1. a-Al₂O₃–AlPd interface: DFT-r2SCAN (remark: a learned potential made the glass) vacuum work function of the separated metal slab 4.37 eV, unrelaxed work of adhesion 1.57 J m-2